First-principles data

1. aqueous conversion of [Cu(C9H6NO)(H2O)] (distorted T-shaped, singlet, ligand bound by 1 phenolic O and 1 ring N) to [Cu(C9H7NO)(OH)] (T-shaped, singlet, ligand bound by 1 phenolic OH and 1 ring N, protonated at coordinated phenolic O), balanced by liquid water; ligand, in any protonation state: 8-hydroxyquinolinate: ωB97M-V/SMD//B3LYP-D4 with no outer waters (remark: not checked against measurements) standard Gibbs energy change at 25 °C 12.3 kJ/mol